At the rev-vdW-DF2 level, the band of the C-O stretch of CO bonded to Mo (the 3rd highest in wavenumber of 3 such; one mode per cell) at the reacting site after the step Mo(CO)6 → Mo(CO)5* + CO* on pristine W(110) slab (cell area 1.1 nm²) (remark: such values missed their lab check in r2SCAN+rVV10; the product may have lower forms) shows a harmonic wavenumber of 1959 1/cm.
At the r2SCAN+rVV10 level, the band of the Si-O stretch of OH bonded to Si (the 3rd highest in wavenumber of 3 such; one mode per cell) at the reacting site after the step O-H* + Si(nPr)(OMe)3 → O-Si(OMe)3* + C3H8 on OH-terminated α-cristobalite SiO2(101) with 4.9 single Si-OH groups per nm² (cell area 1.6 nm²) (remark: such values missed their lab check in r2SCAN+rVV10; the product may have lower forms) shows a harmonic wavenumber of 910 1/cm and a harmonic frequency ω of the deuterated analog (D for H) of 913 1/cm.
At the r2SCAN+rVV10 level, a gain peak (mostly the antisymmetric C-H stretch of CH3 bonded to N; the lower in wavenumber of 2 such) in the infrared difference spectrum (after less before, reacting groups only, field normal to the surface, 20 cm-1 line width) of the step HfCp(NMe2)3 → Hf(C5H5)(NMe2)2* + NMe2* on unpassivated Si(100) reconstructed into asymmetric dimers with p(2×2) periodicity (cell area 1.2 nm²) (remark: the product may have lower forms) shows a harmonic wavenumber of 3038 1/cm.
At the r2SCAN+rVV10 level, the band of the antisymmetric Ru-N stretch of N bonded to two C and two Ru (mixed with the skeletal bend at N bonded to two C and two Ru; one mode per cell) at the reacting site after the step NMe2* → MeN=CH2* + H* (earlier: NMe2 is adsorbed alone) on pristine Ru(0001) slab (cell area 1.0 nm²) (remark: such values missed their lab check in r2SCAN+rVV10; the product may have lower forms) shows a harmonic wavenumber of 391 1/cm and a harmonic frequency ω of the deuterated analog (D for H) of 363 1/cm.
At the r2SCAN+rVV10 level, the band of the bend of CH bonded to two C and Ru (mixed with the C-C stretch of CH bonded to two C and Ru; the 4th highest in wavenumber of 6 such; 2 modes per cell) at the reacting site after the step RuCp2 → Ru(C5H5)* + C5H5* on Ir(111), with a quarter layer of O in fcc hollows (2×2) (cell area 1.0 nm²) (remark: such values missed their lab check in r2SCAN+rVV10; the product may have lower forms) shows an intensity-weighted ⟨ν̃_harm⟩ of 1014 1/cm and a harmonic frequency ω of the deuterated analog (D for H) of 777 1/cm.
At the r2SCAN+rVV10 level, the band of the rock of CH3 bonded to Si (mixed with the antisymmetric Si-N stretch of N bonded to three Si; skeletal bend at Si bonded to three C and N; the 2nd highest in wavenumber of 4 such; one mode per cell) at the reacting site after the step N-H* + SiMe3(NMe2) → N-SiMe3* + HNMe2 on amorphous Si3N4 with 4.3 NH2 and 4.3 NH per nm² (1.2 nm² cell) (remark: such values missed their lab check in r2SCAN+rVV10; one small patch, and a learned potential made the glass; the product may have lower forms) shows a harmonic wavenumber of 792 1/cm.
At the GGA-PBEsol level, the band of the W-O stretch of O bonded to Ga and W (mixed with the Ga-O stretch of O bonded to Ga and W; one mode per cell) at the reacting site before the step O-WF5* + H2O → O-WF4(OH)* + HF (earlier: WF6 binds at O-H and loses F as HF) on amorphous InGaZnO4 with a surface OH density of 6.9 nm⁻² (cell area 1.2 nm²) (remark: such values missed their lab check in r2SCAN+rVV10; one small patch, and a learned potential made the glass) shows a harmonic wavenumber of 851 1/cm.
At the HSE06 at r2SCAN's lattice level, Ga on As's site next to O on As's site in zinc-blende GaAs (space group F-43m) (charge -1, Cs symmetry, local vibrational mode: the highest of 2 found about its light atoms) shows a harmonic vibrational frequency (64-site supercell, single k-point) of 390 1/cm.
According to HSE06 at r2SCAN's lattice, the Mg-Si pair (Mg_Hf–Si_Hf) in ferroelectric orthorhombic hafnia (charge -2, C1 symmetry, local vibrational mode: the 2nd highest of 2, mainly a stretch of O-Si) (remark: its lab check passed, but had no case like this; the structure may be metastable in r2SCAN; may lie within the host's longitudinal optical band) has a harmonic wavenumber of 806 1/cm.
At the GGA-PBEsol level, the band of the umbrella of CH3 bonded to two Rh (mixed with the antisymmetric deformation of CH3 bonded to two Rh; one mode per cell) at the reacting site after the step AlMe3 → AlMe2* + Me* on pristine Rh(111) slab (cell area 1.0 nm²) (remark: such values missed their lab check in r2SCAN+rVV10; the product may have lower forms) shows a harmonic wavenumber of 1278 1/cm.
At the PBEsol at r2SCAN's lattice level, B on Si's site next to La on Hf's site in HfSiO4 (space group I41/amd) (charge 0, Cs symmetry, local vibrational mode: the 2nd highest of 3) (remark: its lab check passed, but had no case like this; may lie within the host's longitudinal optical band) shows a harmonic wavenumber of 1147 1/cm.
At the RPBE at r2SCAN's lattice level, the P-H pair (P_Si–H_i) in zircon-type ZrSiO4 (charge 0, Cs symmetry, local vibrational mode: the 2nd highest of 5, a bend or wag of H across its bond to P) shows a harmonic wavenumber of 1457 1/cm.